1. Cs4Ag2AsSb [Amm2]: vdW-DF-cx (remark: doubtful: it includes the strain energy of another functional's geometry) formation energy per atom -0.40 eV per atom
2. BaBe2ZnB2O6F2 [#147]: r²SCAN formation energy per atom -2.98 eV per atom
3. BaSrRhSn [#160]: r²SCAN formation energy per atom -0.51 eV per atom
4. LaScPtPdZn4 [Amm2]: r²SCAN formation energy per atom -0.62 eV per atom
5. Mo2Pt2Se5Te3 [#6]: optB88-vdW (remark: doubtful: it includes the strain energy of another functional's geometry) formation energy per atom -0.18 eV per atom
6. CaY2Au2AgIn3 [Ima2]: r2SCAN+rVV10+SOC (remark: doubtful: it includes the strain energy of another functional's geometry) formation energy per atom -0.76 eV per atom
7. Pb2CdHgSe4 [#156]: HSE formation energy per atom -0.46 eV per atom
8. BaCaTa2O6 [#123]: GGA-PBEsol formation energy per atom -2.93 eV per atom
9. LiY2Cu2 [#127]: r²SCAN formation energy per atom -0.15 eV per atom
10. Fe5Pb [#65]: SCAN+rVV10 (remark: doubtful: it includes the strain energy of another functional's geometry) formation energy per atom 0.23 eV per atom
11. CdGaPSe [#160]: LDA (remark: doubtful: it includes the strain energy of another functional's geometry) formation energy per atom -0.40 eV per atom
12. TaSi6CGe6 [#160]: r²SCAN formation energy per atom 0.27 eV per atom